Computed values

Formula  Space group  System  experiment  Method  Result
RbSbCl3F  P1  -  -  DFT (PBEsol)  D_calc 3.019 g/cm3; ⟨dNN⟩ 2.468 Å; a 4.693 Å; cell length b 5.453 Å; unit-cell parameter c 8.299 Å; Sb-site bond distance averaged over the first neighbor shell 1.969 Å
BaLaAuS2Se  Cmcm  -  -  hybrid DFT (HSE06)  D_calc 6.208 g/cm3; ⟨dNN⟩ 2.721 Å; a 4.237 Å; cell length b 14.08 Å; unit-cell parameter c 11.05 Å; mean distance d_avg of the 4 nearest atoms from the Au site 2.589 Å
Sb4SeS  P-1  -  -  r2SCAN+rVV10  D_calc 5.192 g/cm3; ⟨dNN⟩ 2.630 Å; a 6.054 Å; cell length b 7.656 Å; unit-cell parameter c 9.089 Å; mean distance d_avg of the 3 nearest atoms from the Sb site 2.761 Å
Hf3C2  R-3m  -  -  DFT (r2SCAN)  D_calc 12.47 g/cm3; ⟨dNN⟩ 2.263 Å; a 3.287 Å; unit-cell parameter c 23.89 Å; Hf-site bond distance averaged over the first neighbor shell 2.294 Å
Lu3YO6  P3m1  -  -  DFT (r2SCAN)  D_calc 9.145 g/cm3; ⟨dNN⟩ 2.229 Å; a 3.589 Å; unit-cell parameter c 11.55 Å; Lu-site bond distance averaged over the first neighbor shell 2.300 Å
LaRuCoAs2  I-4m2  -  -  DFT (r2SCAN)  D_calc 8.085 g/cm3; ⟨dNN⟩ 2.545 Å; a 3.967 Å; unit-cell parameter c 11.71 Å; mean distance d_avg of the 16 nearest atoms from the La site 3.391 Å
ordered Mg0.8Zn0.2S  I-4m2  -  -  DFT (r2SCAN)  D_calc 2.433 g/cm3; ⟨dNN⟩ 2.420 Å; a 3.959 Å; unit-cell parameter c 28.12 Å; mean distance d_avg of the 4 nearest atoms from the Mg site 2.445 Å
PdAuSn2  P-3m1  -  -  DFT (r2SCAN)  D_calc 10.54 g/cm3; ⟨dNN⟩ 2.767 Å; a 4.183 Å; unit-cell parameter c 5.623 Å; mean distance d_avg of the 8 nearest atoms from the Pd site 2.767 Å
Cs2KMoF6  Fm-3m  -  density = 4.32 g/cm³ (elpasolite, powder), a = 9.21 Å (elpasolite, powder diffraction)  hybrid DFT (HSE06)  D_calc 4.277 g/cm3; ⟨dNN⟩ 2.356 Å; a 9.282 Å; average distance from F to the nearest atom 2.055 Å
NaRhTe2  R-3m  -  -  hybrid DFT (HSE06)  D_calc 6.263 g/cm3; ⟨dNN⟩ 2.818 Å; a 4.013 Å; unit-cell parameter c 21.73 Å; mean distance d_avg of the 6 nearest atoms from the Na site 3.261 Å
triiron aluminide (Fe3Al)  Fm-3m  (001) biaxial strain, ε = -1%  unstrained Fe3Al (Fm-3m): density = 6.72 g/cm³  DFT (r2SCAN)  D_calc 6.580 g/cm3; ⟨dNN⟩ 2.518 Å; d_min(Fe–first shell) 2.518 Å; distance from Fe to its farthest first-shell neighbor 2.518 Å; out-of-plane strain ε⊥ for the (001) orientation 3.303 %
GaB4As4Sb  I-4  -  -  DFT (r2SCAN)  D_calc 5.510 g/cm3; ⟨dNN⟩ 2.141 Å; a 7.970 Å; unit-cell parameter c 5.071 Å; mean interatomic distance between arsenic and its 3 nearest neighbouring atoms 2.097 Å